Computed values

HSE gives the vacancy-H pair (V_Zn–H_i) in zinc(II) oxide (charge +1, spin 1, about Cs symmetry, nucleus: Zn with 4 O at 1.94 to 2.02 Å, 2.02 Å from the atom with the most spin, mean of 2 alike) a ⁶⁷Zn electric quadrupole coupling e²qQ/h of 18.9 MHz, an EFG asymmetry parameter η of 0.20, a Voronoi spin population of the atom of 0.009 electrons, an atomic s spin population ρs (PAW sphere) of -0.005 electrons, a p-projected spin magnetization within the atom's PAW sphere of -0.005 electrons and a d-projected spin magnetization within the atom's PAW sphere of 0.019 electrons.
r²SCAN gives dissolved Sn in MoSi2 (space group I4/mmm) (rich limits set by the pure elements or spontaneous vacancies, ignoring other compounds) (remark: not checked against measurements; may not be converged with the cell's size; a lower, disordered structure isn't counted; this route is in doubt) an activation energy for interstitial diffusion at equilibrium under Mo-rich conditions, referenced to the most stable site of 8.56 eV and an activation energy for interstitial diffusion at equilibrium under Si-rich conditions, referenced to the most stable site of 7.86 eV.
RPBE gives interstitial H at the coincidence interface of IrAl(110) with Ta-terminated WC-type TaN(0001) (one impurity atom per 1.14 nm², near-coincidence match of 9:16 surface cells, in-plane rotation 5.9°, misfit accommodated by straining TaN -0.4% and -4.2%) (remark: the same calculation in r2SCAN missed its lab check; an idealized interface, with no sites tried inside the TaN; the conductor would break within itself first) a Rice-Wang embrittlement energy per solute atom, signed negative for embrittlers and positive for cohesion enhancers, solute ending up on the TaN fracture surface of -1.42 eV.
RPBE gives the Σ13(320)[001] symmetric tilt GB in fcc Al (remark: not checked against measurements) a work of separation of 1.42 J/m².